Compound, System, Method, Remark, Result
Ag solute atom in the Σ7 (321)/[-111] symmetric tilt GB in face-centred cubic Ir, Γ = 1/0.83 atoms/nm², DFT-PBEsol, only its sign in r2SCAN was checked against measurements, Rice-Wang change in the work of separation per solute atom (negative if embrittling) (solute left where the cleavage finds it) -1.07 eV
Cr segregant at the Ti-terminated Cu(111)/TiN(111) coincidence interface, "area per solute 0.66 nm², supercell with 4:3 surface cells, rotation angle 30°, in-plane strains in TiN of -2.4% and -2.4%", DFT-r2SCAN, "this method missed its lab check; an idealized interface, with no sites tried inside the TiN; the conductor would break within itself first", Rice-Wang change in the work of separation per solute atom (negative if embrittling) (solute on the TiN fracture surface) 0.03 eV; change in the work of separation per area (solute on the TiN fracture surface) 0.01 J/m²
Ta segregant at the Ti-terminated Rh(111)/TiN(111) coincidence interface, "area per solute 1.00 nm², supercell with 16:13 surface cells, rotation angle 13.9°, in-plane strains in TiN of -0.4% and -0.4%", DFT-r2SCAN, "this method missed its lab check; an idealized interface, with no sites tried inside the TiN; the conductor would break within itself first", Rice-Wang change in the work of separation per solute atom (negative if embrittling) (solute on the Rh fracture surface) -0.53 eV; change in the work of separation per area (solute on the Rh fracture surface) -0.08 J/m²
interstitial C at the coincidence interface of tetragonal WSi2(110) with N-terminated TiN(111), "area per solute 0.71 nm², supercell with 4:9 surface cells, rotation angle 0.2°, in-plane strains in TiN of 1.2% and 0.4%", DFT-PBEsol, "the same calculation in r2SCAN missed its lab check; an idealized interface, with no sites tried inside the TiN; the fracture surfaces are metastable", Rice-Wang change in the work of separation per solute atom (negative if embrittling) (solute on the WSi2 fracture surface) -0.73 eV
Cl at a Σ = 13 (31-40)[0001] symmetric tilt GB in hexagonal close-packed Ru, Γ = 1/0.83 atoms/nm², DFT-PBEsol, only its sign in r2SCAN was checked against measurements, Rice-Wang change in the work of separation per solute atom (negative if embrittling) (solute left where the cleavage finds it) -3.13 eV
Ti on Al sites at the coincidence-matched interface of N-terminated wurtzite AlN(000-1) with NiAl(110), "area per solute 0.93 nm², supercell with 8:11 surface cells, rotation angle 12.4°, in-plane strains in AlN of 3.7% and -2.7%", DFT-r2SCAN, "this method missed its lab check; an idealized interface, with no sites tried inside the AlN; the conductor would break within itself first", Rice-Wang change in the work of separation per solute atom (negative if embrittling) (solute on the NiAl fracture surface) 0.53 eV; change in the work of separation per area (solute on the NiAl fracture surface) 0.09 J/m²
Ti at the Σ9 (114)[1-10] symmetric tilt grain boundary in bcc W, one solute atom per 0.85 nm², RPBE, only its sign in r2SCAN was checked against measurements, Rice-Wang change in the work of separation per solute atom (negative if embrittling) (solute left where the cleavage finds it) -0.02 eV
Hf at the Σ5 symmetric tilt grain boundary with [001] tilt axis and (210) GB plane in bcc Mo, Γ = 1/0.89 atoms/nm², DFT-r2SCAN, only its sign was checked against measurements, Rice-Wang change in the work of separation per solute atom (negative if embrittling) (solute left where the cleavage finds it) -0.16 eV; change in the work of separation per area (solute left where the cleavage finds it) -0.03 J/m²